{"formula": "AuNi2Sn4", "sg": "R-3m, No. 166", "case": "(11-20)-oriented surface, film thickness 8.4 Å", "xc": "HSEsol", "calculated band gap [eV]": 0.00}
{"formula": "AuCuGa2O4", "sg": "P-6m2, No. 187", "case": "(11-20)-oriented surface, film thickness 6.0 Å", "xc": "r²SCAN", "calculated band gap [eV]": 0.69}